compound; symmetry; case; theory; remark; result; expt.
Janus PtSSe; P3m1; sheet, 1 layer; rev-vdW-DF2; -; formation energy per atom -0.34 eV/atom; -
In₂NP; P3m1; -; WC; -; density of states within about 0.2 eV of the Fermi energy 0.130 states/eV per atom; -
CuO₂Sn; P4mm; -; rev-vdW-DF2; -; mean atomic volume 16.0 Å^3/atom; -
AuCoGe₂Ti₂; Pmn2₁; Zn at the Au position (ZnAu), 1 in every 4 substituted; PBE; doubtful: it includes the strain energy of another functional's geometry; substitution energy -0.04 eV; -
GaIn₄N₈Sc₃; P3m1; neutral In antisite on the Sc site (InSc) (site 2 of 3), 48-atom supercell; AM05; -; "computed widest band gap in the vicinity of the Fermi level 0.849 eV; computed energy separation between the highest filled and lowest empty states 0.849 eV"; -
Ge₃O₄Zn; Pmm2; -; rVV10; -; formation energy per atom -1.19 eV/atom; -
InTe; R3m; two-dimensional (2D) nanosheet, 2 monolayers; r2SCAN+rVV10; -; electron affinity 4.00 eV; -
BAlAs2; P3m1; Si substituting for Al, 1 in 9; PBEsol; -; "unit cell dimension a 3.651 Å; c 6.239 Å; average distance from the impurity site to the 4 nearest atoms 2.342 Å; lattice volume change on a per-atom basis -0.594 %"; -
Mo₅W₂; C2/m; -; PBE; -; "unit cell dimension a 9.477 Å; lattice constant b 4.485 Å; c 5.261 Å"; -
α-SnO; P4/nmm; -; rVV10; doubtful: it includes the strain energy of another functional's geometry; formation energy per atom -1.45 eV/atom; formation enthalpy -285.8 kJ/mol (298 K)
Fe2CoNi; P4/mmm; (110) surface, 4.1 Å film; PBE; doubtful; spin polarisation near the Fermi level -62.02 %; -
Li3AgCl3Br; I4mm; (100) surface, 5.2 Å film; PBEsol; -; electron affinity 3.01 eV; -